First-principles data

Formula, Symmetry, Theory, Result
Ir6CoTi, "P4/mmm, no. 123", r²SCAN, dNN(Ir–Ir) 2.65 Å; minimum cobalt–iridium bond distance d_min 2.68 Å; minimum titanium–iridium bond distance d_min 2.70 Å
Ga2AuPd, "P21/m, no. 11", r²SCAN, ε2^inter(3 eV) 11; ε2^inter(5 eV) 7.3